## NbN in P-6m2, dissolved Os, rich limits set by the pure elements or spontaneous vacancies, ignoring other compounds
optB86b-vdW on r²SCAN geometries results
remark: the same calculation in r2SCAN missed its lab check; may not be converged with the cell's size; this route is in doubt
equilibrium activation energy for diffusion by the N vacancy mechanism, relative to its most stable site (Nb-rich limit): 6.97 eV
equilibrium activation energy Q for diffusion via N vacancies in the N-rich limit, measured from its lowest-energy site: 14.98 eV

## AlI3* → AlI2* + I* on Cl-precovered, Al-terminated Al3Ta(110) (8.6 Cl/nm²), simulation cell of 1.4 nm² in the surface plane
optB88-vdW//rev-vdW-DF2 results
remark: the same calculation in rev-vdW-DF2 missed its lab check on clean surfaces' barriers; the layer has a lower arrangement that the search missed; the surface itself rearranges; counts from the reactant's rearranged layer; may include a further rebuilding of the surface; it binds differently on the clean surface
ΔΔE_TS (covered − clean, each vs. gas phase): 2.56 eV

## a-In-Ga-O (cation ratio In:Ga = 1:2), Ga atom (bonded to 5 O; 2.52 Å from the defect) at an O vacancy (charge +2; the missing O was bonded to 3 In and 1 Ga; nearest metals In at 2.3 Å, In at 2.3 Å, Ga at 2.5 Å, In at 2.9 Å and Ga at 3.6 Å)
r2SCAN meta-GGA results
remark: such values missed their lab check; a learned potential made the glass; includes a lasting rearrangement of the glass; the sign means little, as η is near 1
C_Q(⁷¹Ga): -11.1 MHz
electric field gradient asymmetry parameter: 1

## zinc-blende GeSi in F-43m, interstitial P, ordered model, charge +1
r²SCAN + T-matrix results
remark: not checked against measurements; the real, disordered material conducts heat much less well; rough, as an atom is too loosely held to be harmonic
ν_res, lowest resonant scattering frequency of phonons, sharp or broad, from phase shifts: 1.5 THz

## a-In-Zn-O (cation ratio In:Zn = 1:3), Zn atom (bonded to 4 O; 2.49 Å from the defect) at interstitial H (charge +1; as a hydroxyl; nearest metals Zn at 2.3 Å, Zn at 2.5 Å, Zn at 2.5 Å, Zn at 2.5 Å and In at 2.6 Å)
r2SCAN meta-GGA results
remark: not checked against measurements; a learned potential made the glass; without the cell's charged background, about 0.2 eV higher per unit of positive charge; with the core hole its sign may differ
initial-state ΔBE(Zn 1s) vs. the Zn mean in the defect-free film: 0.04 eV
initial-state contribution to the Zn 1s binding energy shift, referenced to the same atom with no defect present: 0.21 eV

## HF-mediated Si–Ge bond scission in the SiGe model cluster Si(GeH3)(SiH3)(OH)-GeH3 in water, plus 3 explicit H2O, etchant conc. 1 M, proceeding associatively
r²SCAN-D4/SMD//B3LYP-D4 results
remark: this method missed its lab check
complexation free energy at 25 °C (reactant complex minus separated reactants): 15.6 kJ/mol
ΔG of the first intermediate (adduct) vs. separated reactants at 25 °C: 50.5 kJ/mol
Gibbs free energy change ΔG on going from the separated reactants to the second TS (Si–Ge scission) at 25 °C: 72.6 kJ/mol
free energy of intermediate 2, with the bond cleaved and a new group on the centre, relative to the isolated reactants at 25 °C: 52.8 kJ/mol
Gibbs energy ΔG of transition state 3 (involving 2 hydrogen transfers) at 25 °C referenced to the reactants at infinite separation: 47.8 kJ/mol
ΔG of the product complex vs. separated reactants (25 °C): -62.4 kJ/mol

## silicon monovacancy near the interface of SiO2 with the (111) face of silicon, d = 8.0 Å into Si from interface 1, 4 bonded Si neighbours
HSE06 hybrid DFT results
remark: one site in one model
net spin polarization N↑ − N↓ in charge state -1: 1 Bohr magnetons
smallest Si-Si interatomic distance across the vacant site (charge state -1): 2.81 Å
largest Hirshfeld-projected spin on any one atom, an Si atom, charge state -1: 0.26 Bohr magnetons

## adsorbed CF3C(O)CHC(CF)O → adsorbed CF2C(O)CHC(CF)O + adsorbed F on η2-CuAl(001) with Al/Cu termination, lattice axes labelled so that b < c < a
rev-vdW-DF2 results
remark: this method missed its lab check
reaction barrier measured from the adsorbed reactant: 0.24 eV

## Cu in Fm-3m, #225, Zr-S complex formed by replacing two Cu atoms with one Zr and one S, 108-site cell, d_pair = 3.15 Å, site-to-site distance 3.57 Å, 4 host neighbors in common
RPBE on rescaled r²SCAN geometries results
remark: the same calculation in r2SCAN missed its lab check on indium's pairs in Cu and Ag
binding energy (positive for attraction): -0.028 eV

## a free-standing (0001) film of 4 cation layers cut from hexagonal (P-3m1) La2O3, indexed on a 3.9 × 3.9 × 6.1 Å cell, 2×2 cell, with 1 × (3 O replaced by 2 N) on each face per 53 Å² cell
HSE06 on r²SCAN+rVV10 geometries results
remark: not checked against measurements
surface formation energy (mean of both faces, relative to the crystal and free NH3 and H2O at 0 K): 2.81 J m⁻²
energy relative to the bulk hexagonal (P-3m1) phase and free NH3 and H2O at 0 K: 1170.5 meV per cation
ΔE per 3 O → 2 N substitution (vs. bare film, NH3 in, H2O out, negative if favorable): 6.947 eV
absolute vacuum-level difference between the two surfaces: 0.00 eV
IP − IP_bare (each from the bulk valence band edge and averaged over both faces): -0.35 eV

## W in Im-3m, #229, ordered alloy with Sn substituting for 1 of 16 W atoms, charge-neutral W15Sn cell with Pm-3m symmetry, uniaxial tensile loading along [100], all other stress components relaxed to zero
RPBE results
tensile Cauchy stress σ at a strain of 15%: 20.7 GPa
tensile Cauchy stress σ at a strain of 17.5%: 20.4 GPa
tensile Cauchy stress σ at a strain of 20%: 17.1 GPa

## hydroxylated monoclinic HfO2(-111), with 2.3 terminal OH, 2.3 bridging OH and 2.3 H2O per nm², reaction O-H* + WF6 → O-WF5* + HF (first ligand exchange), 1.31 nm² cell
r²SCAN+rVV10 results
saddle-point distance R(H···F) of the bond formed in the reaction: 1.62 Å
saddle-point distance R(W···O) of the bond formed in the reaction: 1.84 Å
TS bond length of the scissile O-H bond: 0.99 Å
TS bond length of the scissile W-F bond: 2.83 Å